{"formula": "orthorhombic TiMoSi₄", "sg": "F222, #22", "case": "point defect W(Mo), 1/6 substitution", "xc": "rev-vdW-DF2", "remark": "doubtful: it includes the strain energy of another functional's geometry", "substitution energy [eV]": 0.54}
{"formula": "rhombohedral ScAlN₂(112̄0) slab", "sg": "R3m, #160", "case": "8.2-Å-thick slab", "xc": "r2SCAN meta-GGA", "mean distance to the nearest neighbour [Å]": 1.910, "distance between the film's outermost nuclei [Å]": 6.790, "shortest distance between two atoms [Å]": 1.811}
{"formula": "HfTa2Si6", "sg": "C222", "case": "neutral Hf vacancy, 36-atom cell, from the pure elements", "xc": "DFT (PBEsol)", "formation energy [eV]": 4.05}
{"formula": "tetragonal InGaBi₂(001) slab", "sg": "P4̄m2, #115", "case": "19.1-Å-thick slab", "xc": "PBE+D3(BJ)", "remark": "doubtful", "density of states within about 0.2 eV of the Fermi level [states/eV per atom]": 0.274}
{"formula": "orthorhombic ZnTiO₃", "sg": "Pna2₁, #33", "case": "point defect Al(Ti), 1/8 substitution", "measured": "undoped ZnTiO3 (R-3): band gap 3.1 eV", "xc": "HSE06 hybrid DFT", "calculated widest gap near the Fermi level [eV]": 3.855, "calculated gap between filled and empty levels [eV]": 0.420, "net spin moment of the cell [μB]": 1, "largest spin moment on one atom [μB]": 0.453}
{"formula": "Zr3Ti10Mo2N15", "sg": "C2/m", "case": "far pair", "xc": "DFT-LDA", "remark": "doubtful: it includes the strain energy of another functional's geometry", "interaction energy of the pair (negative for attraction) [eV]": 0.010}
{"formula": "orthorhombic BaSrZrRuO₆", "sg": "Pmmm, #47", "xc": "DFT (PBEsol)", "formation energy [eV/atom]": -2.62}
{"formula": "SnSi3Ge4", "sg": "P3m1", "case": "neutral Sn interstitial, 32-atom cell, from the pure elements", "xc": "PET-MAD-S 1.6 (machine-learned potential)", "formation energy [eV]": 3.35}